Computed values

Formula; System; Theory; Remark; Lowest principal elastic dipole moment at charge 0 (positive sign: defect expands the lattice) [eV]; Middle principal value of the elastic dipole tensor Pij at q = 0 (positive = expands the crystal) [eV]; Largest eigenvalue of the defect force-dipole tensor at charge 0 (positive when the defect expands the lattice) [eV]
baddeleyite-type HfO2; Y-Cu pair (Y_Hf–Cu_i), charge-state-specific ground-state geometry; DFT-HSE06; not checked against measurements; 10.2; 13.4; 22.8